## half-Heusler TiNiSn (F-43m), (110) surface, 4.1 Å film
GGA-PBE results
calculated band gap: 0.19 eV

## (101) tetragonal cuprous mercuric iodide surface, 11.1-Å-thick slab
GGA-PBE results
electron affinity: 4.32 eV